Computed values

## MnFeCo₆ in Pmm2, (2,2) superlattice
DFT-PBE results
remark: doubtful
mean bond length at the Mn site for 12-fold coordination: 2.484 Å